Calculated properties

ordered VW0.5Mo0.5Te4 [Pmm2] | rVV10 (remark: doubtful: the average over energy may be far from the value at the Fermi level itself, and can even change the other way) | degree of spin polarisation around EF: -18.00 %